Task: estimate the r2SCAN+rVV10 result for the cadmium (0001)/PdCoO₂ (01−12) interface.
Answer: interface distance d_int 2.00 Å

Task: estimate the r2SCAN+rVV10 result for the iridium (001)/molybdenum trioxide (100) interface.
Answer: interface distance d_int 1.87 Å

Q: What does r2SCAN+rVV10 give for the copper (111)/Sr-ended strontium zirconate (101) interface?
A: The interface distance d_int is 2.42 Å.

Task: estimate the r2SCAN+rVV10 result for the gold (111)/yttrium fluoride (111) interface.
Answer: interface distance d_int 2.11 Å

Task: estimate the r2SCAN+rVV10 result for Zn(0001) on LaScO3(010) (orthorhombic perovskite structure).
Answer: interface distance d_int 2.07 Å

Task: estimate the r2SCAN+rVV10 result for the rhodium (111)/nickel disilicide (110) interface.
Answer: interface distance d_int 1.83 Å

Q: What does r2SCAN+rVV10 give for the gallium (010)/graphite-structured carbon (0001) interface?
A: The interface distance d_int is 3.61 Å.

Q: What does r2SCAN+rVV10 give for Ti(0001) on Ta2C(01−12) (anti-CdI2 structure)?
A: The interface distance d_int is 1.78 Å.

Q: What does r2SCAN+rVV10 give for Ir(001) on NaTaO3(120) (orthorhombic perovskite structure)?
A: The interface distance d_int is 1.46 Å.

Q: What does r2SCAN+rVV10 give for the AgMg (110)/bixbyite-structured indium oxide (110) interface?
A: The interface distance d_int is 2.03 Å.

Q: What does r2SCAN+rVV10 give for the ruthenium (0001)/tantalum disilicide (10−11) interface?
A: The interface distance d_int is 1.72 Å.

Q: What does r2SCAN+rVV10 give for the tungsten (110)/zirconium silicate (100) interface?
A: The interface distance d_int is 1.98 Å.

Task: estimate the r2SCAN+rVV10 result for TiAl(101) on HfO2(210) (polar orthorhombic hafnia structure).
Answer: interface distance d_int 1.91 Å

Task: estimate the r2SCAN+rVV10 result for NiAl(110) on TiSi2(111) (C49 structure).
Answer: interface distance d_int 1.72 Å

Task: estimate the r2SCAN+rVV10 result for the scandium trialuminide (111)/polar orthorhombic hafnia-structured hafnium oxide (210) interface.
Answer: interface distance d_int 1.87 Å

Task: estimate the r2SCAN+rVV10 result for Pd(111) on Si3N4(10−10) (β-silicon nitride structure).
Answer: interface distance d_int 1.86 Å

Q: What does r2SCAN+rVV10 give for the copper (111)/β-gallia-structured gallium oxide (100) interface?
A: The interface distance d_int is 2.35 Å.

Task: estimate the r2SCAN+rVV10 result for Tl(0001) on Y2SiO5(001) (X2 oxyorthosilicate structure).
Answer: interface distance d_int 2.54 Å

Task: estimate the r2SCAN+rVV10 result for the cobalt (0001)/sodium fluoride (110) interface.
Answer: interface distance d_int 2.40 Å

Q: What does r2SCAN+rVV10 give for the cobalt aluminide (110)/bismuth oxide (010) interface (remark: the interface didn't stay intact)?
A: The interface distance d_int is 1.15 Å.

Q: What does r2SCAN+rVV10 give for the titanium nitride (001)/yttrium disilicate (110) interface?
A: The interface distance d_int is 2.11 Å.

Task: estimate the r2SCAN+rVV10 result for the vanadium (110)/rutile-structured titanium dioxide (100) interface.
Answer: interface distance d_int 1.24 Å

Q: What does r2SCAN+rVV10 give for the platinum (111)/antimony trioxide (100) interface?
A: The interface distance d_int is 2.11 Å.

Q: What does r2SCAN+rVV10 give for the ruthenium (0001)/Si-ended trivanadium silicide (111) interface?
A: The interface distance d_int is 1.69 Å.

Q: What does r2SCAN+rVV10 give for the ruthenium (0001)/brookite-structured titanium dioxide (110) interface?
A: The interface distance d_int is 1.90 Å.

Q: What does r2SCAN+rVV10 give for the iridium (111)/lithium tantalate (10−10) interface?
A: The interface distance d_int is 2.09 Å.

Task: estimate the r2SCAN+rVV10 result for the tantalum (110)/bixbyite-structured indium oxide (110) interface.
Answer: interface distance d_int 1.22 Å

Q: What does r2SCAN+rVV10 give for the zinc (0001)/diamond-structured carbon (001) interface?
A: The interface distance d_int is 2.01 Å.

Q: What does r2SCAN+rVV10 give for the silver (111)/calcium tungstate (112) interface?
A: The interface distance d_int is 1.83 Å.

Q: What does r2SCAN+rVV10 give for the cobalt (0001)/ruthenium dioxide (110) interface?
A: The interface distance d_int is 1.24 Å.

Task: estimate the r2SCAN+rVV10 result for Pd(111) on Sc2Si2O7(111) (thortveitite structure).
Answer: interface distance d_int 2.02 Å

Q: What does r2SCAN+rVV10 give for the ruthenium aluminide (110)/lithium chloride (001) interface?
A: The interface distance d_int is 2.77 Å.